SrIn₂P₂(112̄0) surface in No. 166, thickness t = 6.1 Å | HSE06 | ionisation energy 3.8 eV
Hf₃Zn₃N in No. 227, Pb_Hf, site fraction 1/12 | r²SCAN | unit-cell edge length a 12.04 Å | average distance from the dopant site to its 2 nearest neighbors 2.664 Å | relative change in volume per atom 2.448 %
BaPtGe₃ in No. 107, Ga_Ge (5-fold site), site fraction 1/15 | r2SCAN+SOC (remark: doubtful: it includes the strain energy of another functional's geometry) | substitution energy E_sub -0.1 eV
ZrCoSi2 in Immm, Hf substituting for Zr (14-fold site), 1 in 8 | PET-OMat-S (machine-learned potential) | substitution energy E_sub 0.3 eV
Cu5Si in Cm, Ge substituting for Si, 1 in 6 | SG4 (remark: doubtful: it includes the strain energy of another functional's geometry) | substitution energy E_sub 0.4 eV
Zr₁₀AlSnSb₄ in No. 97 | OFR2 | D(E) averaged from about 0.4 eV below to about 0.4 eV above EF 0.737 states/eV per atom
ScHfN₂ in No. 194, neutral Bᵢ, relative to the pure elements, supercell of 32 atoms | r2SCAN+SOC (remark: doubtful: it includes the strain energy of another functional's geometry) | E_f 3.8 eV
Co₃PdNi₄ in No. 160 | SevenNet-l3i5 (machine-learned potential) | formation energy 0.0 eV per atom
TiAg2Al, (110) film, about 8 Å thick, with Nb for the outermost Ti | PBEsol | average nearest-neighbor distance ⟨dNN⟩ 2.696 Å | vertical distance between the top and bottom atoms 6.605 Å | nearest-neighbour distance from a substitution site to the rest of the slab 2.767 Å
Pd₆Au₅Al in No. 71 | HSE12s | D(E) averaged from about 0.4 eV below to about 0.4 eV above EF 0.217 states/eV per atom
Co₂PtCu₄Al₃ in No. 156, Ni_Cu (site 4 of 4), site fraction 1/12 | r²SCAN | unit-cell edge length a 4.054 Å | lattice parameter c 9.982 Å | average distance from the dopant site to its 11 nearest neighbors 2.649 Å | relative change in volume per atom -0.563 %
BaIn₂Te₄(100) surface in No. 97, thickness t = 16.9 Å | PBEsol | γ_surf 0.2 J m⁻²